With rev-vdW-DF2, we obtain for CH2OH on Al/Ni-terminated NiAl(110) a total net Bader charge summed over the adsorbate atoms of -0.49 e, a work function shift on adsorption at 1 adsorbate per 0.94 nm² of -0.67 eV and a wavenumber of the stiffest harmonic adsorbate mode of 3581 cm-1. With PBEsol, we obtain for cation-deficient wurtzite GaN with 6.25% of cation sites vacant to compensate Ti on 18.8% of cation sites (cell relaxed to zero stress, single Ga36Ti9N48 SQS, lowest-energy polarization inversion path found with no imposed uniformity, 48 f.u.) (remark: not checked against measurements) a ΔE_sw (switching barrier) of 89.7 meV per formula unit. Calculations on the gas-phase dissociative electron attachment e⁻ + TaO2H → TaO2 + H⁻ with B2GP-PLYP-D3(BJ)//ωB97X-D3(BJ) (remark: not checked against measurements) yield a thermochemical reaction threshold ΔE(0 K) of 2.42 eV. Calculations on a Cl atom (bonded to Hf, and to 3 Mo of the surface; one of 2 alike) of intact adsorbed HfCp2Cl2 on pristine Mo(110) (adsorbate coverage of 0.89 per nm²) with r2SCAN+rVV10 (remark: at best metastable, as a reacted form is lower) yield a Cl–Hf bond length of 2.69 Å, a length of the shortest bond from chlorine to surface molybdenum of 2.51 Å, a distance from Cl to the farthest surface Mo atom bonded to it of 2.92 Å and a height relative to the topmost heavy atom of the surface before adsorption of 2.1 Å. Calculations on Ti(NMe2)4 adsorbed on amorphous InGaZnO4 with 6.9 OH per nm² (molecularly adsorbed at 0.86 per nm²) with HSE06-D3//r2SCAN+rVV10 (remark: not checked against measurements; one small patch, and a learned potential made the glass; the surface is metastable, as it has a lower form) yield an E_ad (negative values indicate attraction to the surface) of -2.18 eV. With LDA, we obtain for La–Ce co-doped polar o-phase ZrO2 (Pca2_1) with La on 12.5% and Ce on 6.25% of cation sites, compensated by vacancies on 3.12% of O sites (fully relaxed Zr26La4Ce2O62 supercell, one special quasi-random structure) (remark: not checked against measurements; the polar phase is strongly distorted) a Hill average of the bulk modulus, K_H of 213 GPa and a Hill-averaged shear modulus of 85 GPa. Calculations on a free-standing (011) film of 8 cation layers cut from polar orthorhombic (Pca21) HfO2 (polar axis c, in-plane lattice relaxed, with areas as cut, bare, faces named by its polarization as cut) with r2SCAN+rVV10 (remark: not checked against measurements; the film left that phase as it relaxed, and what it became depends on the search) yield a distance between cation planes 1 and 2, counting from the positively polarised side of 1.090 Å, a distance between cation planes 2 and 3, counting from the positively polarised side of 2.596 Å, a distance between cation planes 3 and 4, counting from the positively polarised side of 1.212 Å, a distance between cation planes 4 and 5, counting from the positively polarised side of 2.530 Å, a distance between cation planes 5 and 6, counting from the positively polarised side of 1.212 Å and a distance between cation planes 6 and 7, counting from the positively polarised side of 2.597 Å. Calculations on a carbon–vacancy defect pair (C_O–v_O) in sapphire (Al2O3) (charge -1, spin 1/2, about C1 symmetry, nucleus: O with 4 Al at 1.86 to 1.97 Å, 1.97 Å from the atom with the most spin) with PBEsol on HSE06 geometries yield an isotropic part of the ¹⁷O hyperfine tensor of -20.6 MHz, an anisotropic part b of the ¹⁷O hyperfine interaction (A∥ = a_iso + 2b) of -4.13 MHz, a quadrupolar coupling constant χ of oxygen-17 of 1.95 MHz and a Voronoi spin population of the atom of 0.035 electrons. Calculations on the (110) facet of cubic C in Fd-3m, #227 (slab thickness 18.9 Å, stepped cleavage surface, lateral cell dimensions 2.52 × 7.12 Å, C at depth 1.05 Å from the uppermost atom) with r2SCAN yield a q_Bader of 0.01 e, a shortest C-C interatomic distance of 1.437 Å and an atomic magnetic moment of 0.10 Bohr magnetons. Calculations on S on Ir's site in Ir in Fm-3m with RPBE (remark: not checked against measurements) yield a formation energy above that of the most favorable S site of 0.00 eV. Calculations on the first transition state in the aqueous cleavage of the Si-H bond of Si(SiH3)2(OH)-H (a cluster model of silicon) by F⁻ (3 further explicit waters, etchant at 1 mol/L, associative path; at this point: Si-F forms) with B3LYP-D4/C-PCM yield a length of the Si–H bond to the leaving group of 1.519 Å, an imaginary frequency magnitude of 99 cm-1, a length of the forming Si–F bond of 2.146 Å and a bond angle between the attacking and departing groups of 176 degrees. Calculations on Cu3Au-type Zr3In (structure optimized with r2SCAN) with r2SCAN yield a specific Sharvin conductance, (001) plane of 0.502 ×10¹⁵ S/m², a specific Sharvin conductance, (110) plane of 0.508 ×10¹⁵ S/m² and a specific Sharvin conductance, (111) plane of 0.489 ×10¹⁵ S/m². With r2SCAN+rVV10, we obtain for a Si dangling bond (backed by three O) near the interface of SiO2 on Si(001) (model 2) (2.6 Å into the amorphous SiO2 from interface 1, total charge 0, reaction: Si-H + H′2 → Si-H′ + HH′) (remark: one path at one site in one model; the same calculation in HSE06 missed its lab check) an E_a (forward) of 2.73 eV, an energy of the transition state relative to the final state of 2.71 eV and an energy of reaction (final minus initial state) of 0.02 eV. With r2SCAN+rVV10, we obtain for one iron atom on an unsupported 1T-PtS2 monolayer with two sulfur vacancies, one on each side, at the closest possible distance (adatom at its adsorption site, supercell with 46 sheet atoms) a highest occupied level relative to vacuum on the atom side of -5.39 eV and a LUMO energy relative to the vacuum level on the atom's side of -4.87 eV. Calculations on the CH3C(CH2)N + O → CH3C(CH)N + OH reaction with all species adsorbed on Ni(111) with rev-vdW-DF2 (remark: not checked against measurements) yield a ΔE_rxn (species adsorbed separately) of 0.19 eV. Calculations on a silicon-on-lithium substitution (Si_Li) in rhombohedral LiNbO3 in R3c, #161 with DD-RSH-CAM yield a (+3/+1) thermodynamic transition level above the valence band edge of 5.08 eV and a (+3/+1) thermodynamic transition level below the conduction band edge of 1.22 eV. With rev-vdW-DF2, we obtain for breakdown of Rh(C2H5)(PF3)2 already adsorbed on Al/Rh-terminated RhAl(110) into Rh(PF3)2* and C2H5* (remark: this method missed its lab check) a forward barrier E_a,fwd, referenced to the adsorbed reactant of 0.34 eV. Calculations on gaseous SnMeF⁺ (doublet, cation of: fluoro(methyl)tin) with ωB97X-D3(BJ) yield a R_Sn–C of 2.306 Å, a R_Sn–F of 1.888 Å and a θ_C-Sn-F of 99 degrees. Calculations on the Σ65 (740)[001] symmetric tilt grain boundary in fcc Al with RPBE (remark: not checked against measurements) yield a separation work of 1.37 J m-2. With RPBE//rev-vdW-DF2, we obtain for the dissociation of adsorbed CH3N into adsorbed CH3 and N on Cu(111) (remark: not checked against measurements) a ΔE_rxn (species adsorbed separately) of 1.56 eV. Calculations on the reaction Rh(hfac)* → Rh(CF3C(O)CC(CF3)O)* + H* on Rh(211) (hfac: hexafluoroacetylacetonate) with RPBE//rev-vdW-DF2 (remark: this method puts whole depositions too far uphill) yield a ΔE_rxn (species adsorbed separately) of -0.02 eV. Calculations on an oxygen interstitial defect (O_i) in AlAs with r2SCAN yield a Bader charge of the O atom in charge state 0 of -1.43 e and a Bader charge of the O atom in charge state -2 of -1.79 e. With r2SCAN+rVV10, we obtain for antipolar orthorhombic (Pbca) HfO2 with Dy on 18.8% of the cation sites and compensating vacancies on 4.69% of the O sites (stress-free, one quasi-random Hf26Dy6O61 cell) (remark: a more distorted form of the stress-free antipolar phase is lower) a Q_Bader(Dy), mean of 2.20 e, a Q_Bader(Hf), mean of 2.72 e and a Q_Bader(O), mean of -1.37 e. Calculations on the (110) facet of orthorhombic ScSi in Cmcm, #63 (outer planes as cut: Sc/Sc/Si/Si at depths of 0.0/1.0/2.1/2.7 Å, axes: 4.0 × 9.9 × 3.7 Å) with RPBE//rev-vdW-DF2 (remark: not checked against measurements) yield an electron work function of 3.36 eV.